Calculated properties

Calculations on O transfer to the surface (WO2Cl2* → WOCl2* + O*) on the Si-terminated (112) slab of tetragonal WSi2 with a preadsorbed H layer of 7.2 atoms nm⁻² (periodic surface cell of 1.24 square nanometres) with rev-vdW-DF2 (remark: this method missed its lab check on clean surfaces' barriers; the layer rearranges into a higher form than its reference, and a lower one may exist) yield an activation barrier from the adsorbed reactant of 0.97 eV. With r2SCAN meta-GGA, we obtain for Zr on Si's site next to interstitial O in α-quartz SiO2 (P3221) (net spin 1 μB at charge +1 and 0 μB at charge 0) (remark: it has rearranged away from the named sites; such values missed their lab check) a relaxation energy (charge 0, from the geometry of charge +1) of 2.80 eV. With r2SCAN+rVV10, we obtain for the reaction Si-O + HF → Si-F + H-O of one molecule with one Si-O bond in Y2Si2O7 in the amorphous state (single reaction site chosen for low E_product, 1.65 Å bond, first shell of attacked Si: 4 O, of leaving O: 1 Si and 2 Y, θ at O = 92° and 122° relative to the bond) (remark: this method missed its lab check on reaction energies; a learned potential made the glass; other bonds change too; the search is unsure in glasses with a metal; the molecule falls apart with no barrier) a reaction energy (from the free gas and the empty glass, negative if favourable) of -1.49 eV. Calculations on an ordered monolayer of the carboxylic acid C12H24O3 (R-COOH → RCOO* + ½ H2, R = 11-hydroxyundecyl) on pristine Rh(111) (2-molecule cell, 4.6 molecules/nm²) with optB88-vdW on rev-vdW-DF2 geometries (remark: not checked against measurements) yield a reaction energy per molecule (from the uncoated surface and the gas, negative if favourable) of -2.26 eV. With rev-vdW-DF2, we obtain for P(CH3)3 adsorbed on Al/Cu-terminated θ-CuAl2(101) a zero-point energy change on adsorption of 0.04 eV, a net Bader charge on the adsorbate of 0.16 e, a work function change on adsorption (one adsorbate per 1.41 nm²) of -0.84 eV and a highest harmonic wavenumber of the adsorbate of 3027 cm-1. With DFT (PBEsol), we obtain for the band of the antisymmetric N-H stretch of NH2 bonded to Hf (the lower in wavenumber of 2 such; one mode per cell) at the reacting site before the step N-HfCl(NH2)2* + NH3 → N-Hf(NH2)3* + HCl (earlier: HfCl4 binds at N-H and loses Cl as HCl, then NH3 replaces the grafted group's Cl with NH2, releasing HCl (twice)) on NH2/NH-terminated β-Si3N4(0001) (6.0 NH2 nm⁻², 6.0 NH nm⁻²) (slab model with a cell area of 1.5 nm²) (remark: not checked against measurements) an infrared intensity (per cell, field normal to the surface) of 0.0 km/mol. With binary-encounter-Bethe (BEB) theory on G0W0 levels//ωB97X-D3(BJ), we obtain for gaseous Mo(C4H6)(CO) (name: (butadiene)(carbonyl)molybdenum) (remark: not checked against measurements) a peak total electron-impact ionization cross section of 21.6 Å² and an electron energy at the peak of the ionization cross section of 70 eV. With DD-r2SCAN, we obtain for a W atom occupying an Al lattice site in corundum (Al2O3) (M_tot = 1 μ_B at q = +2, M_tot = 2 μ_B at q = +1) (remark: a lower state was found) a transition level above valence band (+2/+1) of 3.97 eV and a transition level below conduction band (+2/+1) of 6.18 eV. Calculations on the gas-phase protolysis TaH3Cp2 + CH3SH → TaH3(CH3S)Cp + CpH with ωB97X-D3(BJ) yield a Ta-C distance (reacting bond in the first reactant) of 2.38 Å, a Ta-C Mayer bond order (reacting bond in the first reactant) of 2.00, a Hirshfeld charge on the Ta in the first reactant of 0.25 e, a H-S distance (reacting bond in the second reactant) of 1.34 Å and a H-S Mayer bond order (reacting bond in the second reactant) of 0.98. With PBEsol on HSE06 geometries, we obtain for the Ga-Au pair (Ga_Si–Au_Si) in diamond cubic Si (Fd-3m, no. 227) (charge 0, spin 1, about C3v symmetry, nucleus: Ga with 3 Si at 2.39 Å and 1 Au at 2.66 Å, part of the defect, 2.66 Å from the atom with the most spin) (remark: the ground state is unsure; the isotropic part lacks core polarization) an isotropic ⁶⁹Ga hyperfine coupling a of -15.4 MHz and an axial ⁶⁹Ga hyperfine coupling b (A∥ = a + 2b) of -2.24 MHz. Calculations on the homogeneous gas reaction in which Sn(C2H5)Cl3 and Zn(C2H5)2 swap ligands to yield Sn(C2H5)2Cl2 and Zn(C2H5)Cl with transition-state theory with Eckart tunneling on PW6B95-D3(BJ)//ωB97X-D3(BJ) (remark: not checked against measurements) yield a log10 of the rate constant in cm³ molecule⁻¹ s⁻¹ (100 °C, high-pressure limit) of -18.8, a log10 of the rate constant in cm³ molecule⁻¹ s⁻¹ (200 °C, high-pressure limit) of -18.3, a log10 of the rate constant in cm³ molecule⁻¹ s⁻¹ (300 °C, high-pressure limit) of -17.9 and a log10 of the rate constant in cm³ molecule⁻¹ s⁻¹ (400 °C, high-pressure limit) of -17.7. Calculations on the reaction RuCl2(CO)3* → RuCl2(CO)2* + CO* on Ru(0001) precovered with 11.8 Si per nm² (1.02 nm² cell) with rev-vdW-DF2 (remark: this method missed its lab check on clean surfaces' barriers; the surface itself rearranges; an adsorbed state may be short-lived; it may split as it lands; the layer has a lower arrangement that the search missed; the barrier may be too high, as the path starts above the reactants' lowest state; the layer rearranges into a lower form than its reference) yield an activation barrier from the adsorbed reactant of 1.08 eV. With HSE06 ΔSCF on r2SCAN+rVV10 geometries, we obtain for a surface Cu atom (bonded to O, and to Cl of the adsorbate; 0.7 Å below the adsorbate-free surface's top heavy atom; Cu-O 1.89 Å, Cu-adsorbate Cl 2.24 Å) beside reacted SiCl4 (split into Cl3Si (on Cu and O) and Cl (on Cu)) on clean Cu2O(111) (surface concentration Γ = 0.81 nm⁻²) (remark: its lab check passed, but had no case like this; another termination may be more stable; the surface is metastable, as it has a lower form; includes a rearrangement of the slab; its calibration, in a metal, may not carry over; other products may be lower; less sure for a transition metal in a compound) a core-level Cu 2p3/2 binding energy (from the vacuum level of the adsorbate-free surface, calibrated to one measured line) of 937.95 eV. Calculations on a shorted parallel-plate capacitor made of (0001)-oriented WZ Al0.75Y0.25N and (111)-oriented, nitrogen-terminated HfN electrodes (rock-salt HfN strained to fit a film 8 cation layers thick, ordered alloy with the less common cation in zigzag chains, sharp interfaces, single domain, polarized away from the interface in question) with r2SCAN+rVV10 (remark: not checked against measurements; an electrode reconstructed; the film reconstructed here) yield an areal density of contacts from the film's Al to the electrode's Hf of 16.1 per nm², a shortest length of contacts from the film's Al to the electrode's Hf of 2.81 Å, a mean length of contacts from the film's Al to the electrode's Hf of 3.10 Å, an areal density of contacts from the film's Y to the electrode's Hf of 21.5 per nm², a shortest length of contacts from the film's Y to the electrode's Hf of 3.53 Å and a mean length of contacts from the film's Y to the electrode's Hf of 3.92 Å. With r2SCAN ΔSCF on r2SCAN+rVV10 geometries, we obtain for a Cl atom (bonded to Al; one of 3 alike) of intact adsorbed AlCl3 on Si0.5Ge0.5(100) with every Si–Ge dimer saturated by OH (on Si) and H (on Ge), adjacent dimers in a row oppositely oriented (surface concentration Γ = 0.82 nm⁻²) (remark: not checked against measurements; one random arrangement of the alloy) a core-level Cl 2p3/2 binding-energy shift (relative to Cl bonded to Al in gaseous AlCl3) of -2.59 eV, an initial-state part of the Cl 2p3/2 shift (relative to Cl bonded to Al in gaseous AlCl3) of -1.04 eV and a final-state (screening) part of the Cl 2p3/2 shift (relative to Cl bonded to Al in gaseous AlCl3) of -1.55 eV. Calculations on an O atom (bonded to 1 Ga and 2 Zn; 2.27 Å from the defect) at an O vacancy (charge +2; the missing O was bonded to 1 In and 3 Zn; nearest metals Zn at 2.2 Å, In at 2.2 Å, Zn at 2.3 Å, Zn at 2.3 Å and In at 2.8 Å) in amorphous In-Ga-Zn oxide (In:Ga:Zn = 5:1:3) with HSE06 on r2SCAN geometries (remark: such values missed their lab check; a learned potential made the glass) yield a quadrupole coupling C_Q of ¹⁷O of 5.67 MHz.